| Crystal | Space group | Case | experimental value | Theory | Result |
|---|---|---|---|---|---|
| L21 TaNi$_2$Al | - | - | - | PBEsol+DMFT | largest long-lived d-shell local moment in the paramagnetic state 0.058 μB; maximum short-time (τ = 0) d-shell moment 1.018 μB; quasi-particle mass in units of the bare band mass 1.198 |
| orthorhombic Bi1 Ru2 Sb1 | #26 | 1 + 1 superlattice | - | SevenNet-0 (machine-learned potential) | V/N 19.8 Å^3/atom |
| Nb3Ta2Mo2 | R-3m | - | - | r2SCAN+D3(BJ) | near-Fermi-level density of states (DOS, window half-width ≈ 0.4 eV) 0.920 states/eV per atom |
| trigonal Ag2 Pt1 | #164 | - | - | LDA | ΔH$_f$ -0.04 eV per atom |
| HfPdNiAl | F-43m | - | - | TM | near-Fermi-level density of states (DOS, window half-width ≈ 0.4 eV) 0.615 states/eV per atom |
| Se1 Te2 | - | isolated sheet | - | rVV10 | ΔH$_f$ 0.19 eV per atom |
| orthorhombic Al5 Co3 Ge1 Ru3 | #35 | 1 + 1 superlattice | - | PBEsol | V/N 12.4 Å^3/atom |
| trigonal As4 Hg1 Mg4 Zn1 | #156 | 1 + 1 superlattice | - | HSEsol | absorption edge at α = 10 μm⁻¹ 1.866 eV; reflectivity at 589 nm 41.20 %; refractive index n (λ = 589 nm) 4.373; imaginary part of the refractive index at 589 nm 0.937; refractive index n (λ = 193 nm) 1.242; imaginary part of the refractive index at 193 nm 2.623 |
| orthorhombic Co4 Ir2 Mo1 W1 | #38 | 1 + 1 superlattice | - | MACE-MPA-0 (machine-learned potential) | ΔH$_f$ -0.14 eV per atom |
| Heusler NbCo$_2$Ga | - | - | saturation moment per atom 0.347 μB (L2_1) | SCAN | magnetic moment per atom 0.50 Bohr magnetons per atom |
| BaLa2O2 | I4/mmm | - | - | PBEsol | near-Fermi-level density of states (DOS, window half-width ≈ 0.4 eV) 1.026 states/eV per atom |
| monoclinic Ag1 Au1 Bi2 Cu1 In1 | #6 | 2 + 2 superlattice | - | r2SCAN | near-Fermi-level density of states (DOS, window half-width ≈ 0.4 eV) 0.359 states/eV per atom |